{"formula": "carbon diselenide", "sg": "P42/mnm, #136", "case": "under an applied pressure of 4.5 GPa", "xc": "rVV10", "remark": "without LO-TO splitting", "highest Γ-point phonon frequency [1/cm]": 1242}